{"compound": "AuGeSi", "space_group": "Amm2", "method": "DFT-r2SCAN", "mean Bader basin volume (Au) [Å³]": 27.8, "mean Bader basin volume (Ge) [Å³]": 20.7, "mean Bader basin volume (Si) [Å³]": 15.9}
{"compound": "PaS3Y", "space_group": "Pnma", "method": "DFT-r2SCAN", "mean Bader basin volume (Y) [Å³]": 14.6, "mean Bader basin volume (Pa) [Å³]": 20.2, "mean Bader basin volume (S) [Å³]": 24.6}
{"compound": "HgCd3Se4", "space_group": "P-43m", "method": "r2SCAN+rVV10", "mean Bader basin volume (Hg) [Å³]": 27.2, "mean Bader basin volume (Cd) [Å³]": 22.2, "mean Bader basin volume (Se) [Å³]": 33.6}
{"compound": "CoIr6V3", "space_group": "P21/m", "method": "DFT-r2SCAN", "mean Bader basin volume (V) [Å³]": 8.7, "mean Bader basin volume (Co) [Å³]": 10.1, "mean Bader basin volume (Ir) [Å³]": 16.5}
{"compound": "NaIn(CO3)2", "space_group": "R-3", "method": "DFT-r2SCAN", "mean Bader basin volume (Na) [Å³]": 8.2, "mean Bader basin volume (In) [Å³]": 11.5, "mean Bader basin volume (C) [Å³]": 3.1, "mean Bader basin volume (O) [Å³]": 14.3}
{"compound": "AsKTe3Zn", "space_group": "P21/m", "method": "r2SCAN+rVV10", "mean Bader basin volume (K) [Å³]": 22.5, "mean Bader basin volume (Zn) [Å³]": 16.0, "mean Bader basin volume (As) [Å³]": 20.4, "mean Bader basin volume (Te) [Å³]": 42.4}
{"compound": "CoCrMnO4", "space_group": "P4122", "method": "r2SCAN+U", "mean Bader basin volume (Co) [Å³]": 11.2, "mean Bader basin volume (Mn) [Å³]": 7.7, "mean Bader basin volume (Cr) [Å³]": 7.6, "mean Bader basin volume (O) [Å³]": 11.9}
{"compound": "Cu2I8U", "space_group": "C2/m", "method": "r2SCAN+rVV10", "mean Bader basin volume (Cu) [Å³]": 15.8, "mean Bader basin volume (U) [Å³]": 21.8, "mean Bader basin volume (I) [Å³]": 46.4}
{"compound": "Ho2Ni3Si5", "space_group": "Ibam", "method": "DFT-r2SCAN", "mean Bader basin volume (Ho) [Å³]": 14.8, "mean Bader basin volume (Ni) [Å³]": 14.2, "mean Bader basin volume (Si) [Å³]": 14.9}
{"compound": "K4Np3S8U", "space_group": "R-3m", "method": "r2SCAN+rVV10", "mean Bader basin volume (K) [Å³]": 20.9, "mean Bader basin volume (U) [Å³]": 21.5, "mean Bader basin volume (Np) [Å³]": 21.3, "mean Bader basin volume (S) [Å³]": 32.8}
{"compound": "CdHO", "space_group": "C2/m", "method": "r2SCAN+rVV10", "mean Bader basin volume (Cd) [Å³]": 22.4, "mean Bader basin volume (O) [Å³]": 14.8, "mean Bader basin volume (H) [Å³]": 2.7}
{"compound": "Au4BiSi", "space_group": "Cmcm", "method": "DFT-r2SCAN", "mean Bader basin volume (Au) [Å³]": 22.4, "mean Bader basin volume (Si) [Å³]": 11.9, "mean Bader basin volume (Bi) [Å³]": 24.9}
{"compound": "FrGdMo2O8", "space_group": "P2/c", "method": "r2SCAN+U", "mean Bader basin volume (Fr) [Å³]": 40.9, "mean Bader basin volume (Gd) [Å³]": 14.0, "mean Bader basin volume (Mo) [Å³]": 10.0, "mean Bader basin volume (O) [Å³]": 15.9}
{"compound": "Y2PtN2", "space_group": "I4/mmm", "method": "DFT-r2SCAN", "mean Bader basin volume (Y) [Å³]": 12.8, "mean Bader basin volume (Pt) [Å³]": 23.1, "mean Bader basin volume (N) [Å³]": 13.2}
{"compound": "Y3Cu4Ag2", "space_group": "C2/m", "method": "DFT-r2SCAN", "mean Bader basin volume (Y) [Å³]": 16.1, "mean Bader basin volume (Cu) [Å³]": 19.4, "mean Bader basin volume (Ag) [Å³]": 24.4}
{"compound": "Ba5In5Si", "space_group": "P-6m2", "method": "DFT-r2SCAN", "mean Bader basin volume (Ba) [Å³]": 32.4, "mean Bader basin volume (In) [Å³]": 33.4, "mean Bader basin volume (Si) [Å³]": 60.3}